Simulation summary

formula, case, functional, remark, relative energy vs. bulk hexagonal P-3m1 phase and free H2O at 0 K [meV per cation], E_rel with respect to the lowest minimum located for this film [meV per cation]
a free-standing (0001) film of 4 cation layers cut from hexagonal (P-3m1) La2O3, "indexed on a 3.9 × 3.9 × 6.1 Å cell, 2×2 cell, with 1 H2O taken up on each face per 53 Å² cell", r2SCAN+rVV10, not checked against measurements; it may have no barrier to the lower form; only metastable, 283.0, 7